Calculated properties

Q: What does RPBE-D3//r2SCAN+rVV10 give for N$_2$H$_4$(ads) on surface-fluorinated monoclinic-phase ZrO$_2$($\bar{1}$11) with 18.0 F per 100 Å² (coverage 0.75 per nm², intact) (remark: not checked against measurements; the surface is metastable, as it has a lower form; a bond of the surface opens)?
A: The ΔE$_{ads}$ (negative means binding) is -1.23 eV.

Q: What does harmonic transition-state theory on RPBE//rev-vdW-DF2 give for RuCl2(CO)3* dissociating into RuCl(CO)3* and Cl* on Ru/Si-terminated RuSi (CsCl type) (110) precovered with 6.2 CH3 per square nanometre (supercell area of 0.97 nm²) (remark: the surface itself rearranges; the layer rearranges into a higher form than its reference, and a lower one may exist; an adsorbed state may be short-lived; the barrier may be too high, as the path starts above the reactants' lowest state; the saddle has no imaginary mode on a rigid slab; may be too fast, as any rise to the separated fragments isn't counted; the reactant is unbound in this method, so this means little)?
A: The log₁₀ of the forward rate constant k$_f$ (s⁻¹) at 200 °C is 4.9, the log₁₀ of the forward rate constant k$_f$ (s⁻¹) at 300 °C is 6.3 and the log₁₀ of the forward rate constant k$_f$ (s⁻¹) at 400 °C is 7.2.

Q: What does r2SCAN on HSE06 geometries give for the Mg$_{C}$–O$_{C}$ center in cubic diamond (C) (charge +1, spin 3/2, about Cs symmetry, nucleus: C with 3 C at 1.49 to 1.50 Å and 1 Mg at 2.35 Å, with the most spin) (remark: the ground state is unsure)?
A: The site spin magnetisation (Voronoi-cell integration) is 0.648 electrons.

Q: What does r2SCAN-D4/SMD//B3LYP-D4 with no outer waters give for the aqueous conversion of [WCl(OH)5]²⁻ (octahedral, triplet) to [WOCl(OH)3]²⁻ (trigonal bipyramidal, singlet) (balanced by liquid water) (remark: not checked against measurements)?
A: The standard Gibbs energy change at 25 °C is 56.2 kJ/mol.

Q: What does optB88-vdW//rev-vdW-DF2 give for the reaction Hf(cyclo[CCHCHCHCH])Cp(NH)* → Hf(cyclo[CCHCHCHCH])(Cp)* + NH* on Hf/N-terminated HfN(100) (remark: the same calculation in rev-vdW-DF2 missed its lab check)?
A: The activation energy from the adsorbed reactant is 2.29 eV.

Q: What does r2SCAN+rVV10 give for one Cr atom on free-standing pristine graphene, at 2% biaxial tension (at the transition state for passing through)?
A: The distance from the sheet's mid-plane is 0.25 Å, the Bader effective charge of Cr, positive for electron loss is 1.33 e, the Hirshfeld moment on Cr is 2.43 μB, the total magnetic moment is 2 μB, the shortest chromium–carbon distance is 1.87 Å and the deformation energy of the sheet is 12.68 eV.

Task: estimate the rev-vdW-DF2//r2SCAN+rVV10 result for a neutral S atom on N's site in H-covered GaN(000-1) (H on three top atoms in four, 1.05 nm² cell) (remark: r2SCAN+rVV10 missed its lab check; includes a rearrangement of the surface; its electronic state is in doubt; other bonds change too; the polar slab has an unscreened field).
Answer: energy change on moving the solute from the fifth atomic layer to a covered top-layer site (negative if favourable) -1.61 eV

Q: What does LAK on r2SCAN geometries give for P-site-doped GaP (F-43m) with 7.7×10²⁰ S atoms per cm³ (3.12% of that sublattice) (periodic array of neutral dopants, at the undoped r2SCAN lattice, no spin-orbit coupling) (remark: not checked against measurements)?
A: The dopant-induced shift of the lowest CBM sublevel is -0.061 eV, the spectral weight of the lowest sublevel of the split CBM is 87 %, the doping-induced shift of the second-lowest level of the split conduction band edge is 0.246 eV and the spectral weight of the second-lowest level of the split conduction band edge is 8 %.

Task: estimate the r²SCAN result for a suspended (101)-oriented film, 0.38 nm in thickness, of W$_2$N (tungsten nitride) [I4$_1$/amd, tetragonal] (6 atomic layers, both faces W-terminated and cut 0.94 Å above the next N/W layer).
Answer: Fermi-level DOS per atom 0.899 states/(eV atom)

Task: estimate the HISS result for an O vacancy with added N near the interface of Al2SiO5 on GaN(0001) (0.8 Å into the amorphous Al2SiO5 from interface 1, the Ga face, (0001), of GaN against Al2SiO5) (remark: one site in one model; not checked against measurements).
Answer: binding energy with respect to atomic N (positive = exothermic binding), q = +1 → +1 2.92 eV, binding energy with respect to atomic N (positive = exothermic binding), q = 0 → 0 5.28 eV and E$_{bind}$(N) (isolated-atom reference, exothermic positive, E$_F$ = E$_{CBM}$ of GaN) 6.69 eV

Q: What does RPBE//rev-vdW-DF2 give for the step TaI* → Ta* + I* on the Al-terminated Al$_3$Ta(110) surface with an Al precoverage of 17.2 nm⁻² (1.4 nm² cell) (remark: the surface itself rearranges; an adsorbed state may be short-lived; the barrier may be far too high, as the path may not begin at the reactant's lowest pose; only an estimate, as no saddle converged; the top lies below the separated reactants or products)?
A: The activation energy from the adsorbed reactant is 0.59 eV and the reverse barrier height, E$_b$,rev, from products at infinite separation on the surface is -0.32 eV.

Task: estimate the r2SCAN on HSE06 geometries result for the N$_{O}$–Sc$_{Hf}$ center in polar orthorhombic HfO$_2$ [Pca2$_1$, orthorhombic] (charge +3, spin 1/2, on the O site with 3 Hf at a mean 2.10 Å, about C1 symmetry, nucleus: Sc with 6 O at 1.96 to 2.27 Å and 1 N at 2.29 Å, part of the defect, 2.29 Å from the atom with the most spin) (remark: transition-metal guests' couplings missed their lab check; the electron may be partly the host's own).
Answer: Fermi contact hyperfine coupling of ⁴⁵Sc -17.5 MHz and (A$_∥$ − a$_{iso}$)/2 for the ⁴⁵Sc nucleus 3.59 MHz

Task: estimate the ωB97M-V//ωB97X-D3(BJ) result for the reactant complex of the gas-phase ligand exchange Cu(iPr-amd) + SiH2I2 → CuI + SiH2IN(C(CH3)(NCH(CH3)2))(CH(CH3)2) (singlet; iPr-amd: N,N'-diisopropylacetamidinate) (remark: not checked against measurements).
Answer: relative enthalpy ΔH at 298 K (isolated reactants taken as zero) -93.6 kJ/mol

Task: estimate the r2SCAN with half a core hole result for the mean spectrum of 8 random O atoms in amorphous In-Ga mixed oxide with a molar In-to-Ga ratio of 3:1 (defect-free, quenched sample 8, 1 eV broadening, energy scale calibrated to ZnO's measured peak) (remark: such values missed their lab check; a learned potential made the glass).
Answer: X-ray absorption onset E$_{onset}$ at the O K edge (0.25 Mb criterion) 531.54 eV, centroid energy of the O K-edge absorption spectrum between 528 and 548 eV 538.66 eV, 1st peak energy in O K-XANES (of 2 peaks) 533.9 eV and O K-edge absorption peak energy (2nd of 2 peaks) 539.0 eV

Q: What does rev-vdW-DF2 give for the reaction CH3* → CH2* + H* on Si-terminated Mo5Si3(110) (remark: this method missed its lab check; the barrier may be too low, as DFT didn't follow the whole path)?
A: The activation energy from the adsorbed reactant is 0.89 eV.

Q: What does HSE06 on r2SCAN geometries give for an O atom (bonded to 1 In, 1 Ga and 1 Zn; to 1 In, 2 Ga and 1 Zn without the defect; 2.88 Å from the defect) at interstitial H (charge -1; as a hydroxyl; nearest metals Ga at 2.4 Å, Ga at 2.8 Å, Zn at 2.8 Å, In at 2.9 Å and In at 3.1 Å) in a-In–Ga–Zn–O with cation ratio In:Ga:Zn = 2:3:1 (remark: such values missed their lab check; a learned potential made the glass; it may ionize in a larger cell; metals trap two of the electrons, and in HSE06 such forms are almost never as stable as charge +1; includes a lasting rearrangement of the glass)?
A: The ¹⁷O NMR quadrupolar coupling parameter C_Q is 5.54 MHz.

Q: What does HSE06 ΔSCF on r2SCAN+rVV10 geometries give for a C atom (in CH3; bonded to 3 H, and to C of the surface) of reacted AlMe2Cl (split into CH3AlCl (on O) and C2H6 (with CH3 from the slab, with no bond to the surface)) on α-cristobalite SiO$_2$(101) surface with 4.9 OCH$_3$ groups per nm² (coverage 0.61 per nm²) (remark: its lab check passed, but had no case like this; other products may be lower)?
A: The BE(C 1s) relative to E$_{vac}$ of the surface prior to adsorption (single-line experimental calibration) is 289.00 eV.

Task: estimate the r²SCAN result for a Zn atom (bonded to 4 O; 2.67 Å from the defect) at interstitial H (charge -1; as a hydroxyl; nearest metals Zn at 2.4 Å, Ga at 2.5 Å, In at 2.6 Å, Zn at 2.7 Å and Zn at 2.7 Å) in amorphous In-Ga-Zn oxide (In:Ga:Zn = 1:4:1) (remark: such values missed their lab check; a learned potential made the glass; it may ionize in a larger cell; metals trap two of the electrons, and in HSE06 such forms are almost never as stable as charge +1).
Answer: ⁶⁷Zn NMR quadrupolar coupling parameter C_Q 31.3 MHz and EFG tensor asymmetry 0.17

Task: estimate the HISS result for the Pt$_{Si}$–C$_{i}$ center in Si-I (net spin 1 μB at charge +1 and 0 μB at charge 0, in a metastable form at charge +1) (remark: the same atoms are lower as another defect; the spin is unsure; such values missed their lab check).
Answer: vertical emission energy for radiative capture of an electron by the defect in charge state +1 1.06 eV, vertical optical ionization energy, electron to the conduction band, initial charge state 0 1.33 eV, photon energy of vertical emission on hole capture at charge 0, if radiative 0.09 eV and vertical photoionisation energy for hole release from charge state +1 0.36 eV

Task: estimate the DD-RSH-CAM result for the point defect Ge$_{Se}$ in ordered Mg$_{0.125}$Zn$_{0.875}$Se [F$\bar{4}$3m, cubic] (an ordered alloy, on the 16e site with 4 Zn neighbours at a mean 2.47 Å).
Answer: trap level E$_t$ − E$_v$ (2+/4+) 0.74 eV, trap depth E$_c$ − E$_t$ (2+/4+) 2.46 eV, trap level E$_t$ − E$_v$ (1+/2+) 0.85 eV, trap depth E$_c$ − E$_t$ (1+/2+) 2.35 eV, trap level E$_t$ − E$_v$ (0/1+) 1.15 eV and trap depth E$_c$ − E$_t$ (0/1+) 2.05 eV

Task: estimate the harmonic transition-state theory on optB88-vdW//rev-vdW-DF2 result for the reaction Ru(tmm)(CO)3* → Ru(CO)3* + tmm* on Al/Ru-terminated RuAl(110) (tmm: trimethylenemethane) (remark: the same calculation in rev-vdW-DF2 missed its lab check on barriers; a pose with a barely broken bond is lower; DFT didn't follow the whole path).
Answer: log₁₀ of the forward rate constant k$_f$ (s⁻¹) at 200 °C 10.6, log₁₀ of the forward rate constant k$_f$ (s⁻¹) at 300 °C 10.9 and log₁₀ of the forward rate constant k$_f$ (s⁻¹) at 400 °C 11.2

Q: What does RPBE//rev-vdW-DF2 give for the reaction Ti(N(CH3)2)3(Cp)* → Ti(CH3NCH2)(N(CH3)2)2(Cp)* + H* on Si-terminated C54-TiSi2(111) precovered with 4.4 I per nm² (1.82 nm² cell) (remark: the reactant is unbound in this method, so this means little)?
A: The activation energy from the adsorbed reactant is 1.29 eV.

Q: What does r²SCAN give for vanadium incorporated on the Mg sublattice in MgAl$_2$O$_4$ spinel [Fd$\bar{3}$m, cubic]?
A: The d$_{min}$(V–O), q = +2 is 1.81 Å, the V off-site displacement, q = +2 is 0.01 Å, the d$_{min}$(V–O), q = +1 is 1.91 Å, the V off-site displacement, q = +1 is 0.00 Å, the d$_{min}$(V–O), q = 0 is 2.00 Å and the V off-site displacement, q = 0 is 0.06 Å.

Task: estimate the LAK on r2SCAN geometries result for an O atom (bonded to 1 In and 3 Zn at 1.98 to 2.44 Å) in amorphous In-Zn mixed oxide with a molar In-to-Zn ratio of 1:5 (defect-free, quenched sample 6) (remark: such values missed their lab check; a learned potential made the glass; the sign means little, as η is near 1).
Answer: ¹⁷O NMR quadrupolar coupling parameter C_Q -2.32 MHz

Task: estimate the r²SCAN result for an NbOI2-type monolayer of NbOBr2 (at +2% strain along the metal-oxygen chain axis with the other axis held, relaxed from a polar start) (remark: the same calculation in r2SCAN+rVV10 missed its lab check).
Answer: metal off-center displacement along the metal–oxygen chain axis 0.193 Å

Task: estimate the r²SCAN result for an H atom (neighbours Ga at 1.61 Å (which has 3 O), Ga at 1.75 Å (4 O); nearest O at 2.57 and 2.57 Å) at an O vacancy with one H 3.6 Å away (charge -1; as H on metal; the missing O was bonded to 2 Ga and 1 Zn; the metals nearest to the vacant site are Ga at 1.5 Å, Ga at 1.6 Å, Zn at 2.1 Å, Ga at 3.2 Å and Ga at 3.2 Å) in amorphous Ga-Zn mixed oxide with a molar Ga-to-Zn ratio of 2:1 (remark: such values missed their lab check, which had only other elements; a learned potential made the glass; metals trap two of the electrons; includes a lasting rearrangement of the glass).
Answer: C_Q(²H) 0.089 MHz and EFG tensor asymmetry 0.25

Q: What does r2SCAN molecular dynamics give for one impact of a neutral 50 eV Ar atom on clean W(110) (incident at 75° from the normal, on a line that passes 1.79 Å from W at the top and 1.24 Å from W at the top, slab at 0 K, depths below the host's highest atom, negative above it) (remark: one trajectory, not a mean)?
A: The projectile kinetic energy E$_k$ at time 0.8 fs is 50.02 eV, the projectile kinetic energy E$_k$ at time 5 fs is 49.98 eV, the projectile kinetic energy E$_k$ at time 9.2 fs is 49.96 eV, the projectile kinetic energy E$_k$ at time 13.4 fs is 49.95 eV, the projectile kinetic energy E$_k$ at time 17.6 fs is 49.92 eV and the projectile kinetic energy E$_k$ at time 21.8 fs is 49.91 eV.

Task: estimate the PBEsol on r2SCAN geometries result for an extra La atom in amorphous Ta75Si25 (relaxed from the largest voids, mean over sites) (remark: the same calculation in r2SCAN missed its lab check; a learned potential made the glass; other atoms move most in some hops; single hops understate the barrier to diffusion).
Answer: minimum migration energy for one hop 2.22 eV and solution energy at the saddle point of the lowest-barrier hop, relative to bulk La 5.11 eV

Task: estimate the HSE result for adsorbed Hf atom (Hf_ad) on free-standing monolayer 1T-HfS$_2$ (remark: such values missed their lab check).
Answer: trap level E$_t$ − E$_v$ (1−/0) 1.92 eV, trap depth E$_c$ − E$_t$ (1−/0) 0.26 eV, (0/-1) charge transition level relative to the vacuum level -5.14 eV, trap level E$_t$ − E$_v$ (2−/1−) 2.31 eV, trap depth E$_c$ − E$_t$ (2−/1−) -0.13 eV and (-1/-2) charge transition level relative to the vacuum level -4.74 eV

Task: estimate the G0W0@ωB97X-D3(BJ)//ωB97X-D3(BJ) result for gaseous Ta(tBu)F4 (name: (tert-butyl)tetrafluorotantalum) (remark: not checked against measurements).
Answer: ionisation energy of occupied level 19, counted from the highest, degenerate levels grouped 25.9 eV, ionisation energy of occupied level 20, counted from the highest, degenerate levels grouped 35.8 eV and ionisation energy of occupied level 21, counted from the highest, degenerate levels grouped 36.6 eV

Task: estimate the r2SCAN+rVV10//rev-vdW-DF2 result for the reaction Ni(iPr-dad)2(g) + 42/5 chd(g) → Ni(s) + 42/5 C6H6(g) + 6 C2H4(g) + 4 HCN(g) + 52/5 H2(g) (chd: 1,3-cyclohexadiene, iPr-dad: 1,4-diisopropyl-1,4-diazabutadiene) (remark: this method missed its lab check, putting depositions too far uphill).
Answer: electronic energy change of the reaction, ΔE 11.08 eV, reaction Gibbs energy at 200 °C with all gaseous species at partial pressures of 1 bar -4.83 eV, reaction Gibbs energy at 300 °C with all gaseous species at partial pressures of 1 bar -7.53 eV and reaction Gibbs energy at 400 °C with all gaseous species at partial pressures of 1 bar -10.25 eV

Task: estimate the r2SCAN on r2SCAN+rVV10 geometries result for intact adsorbed SiF4 on bare GaN(10-10) (coverage 1.01 per nm²) (remark: partly dissociated, with a bond stretched by over 18%).
Answer: change in vacuum level on adsorption (after minus before) 0.77 eV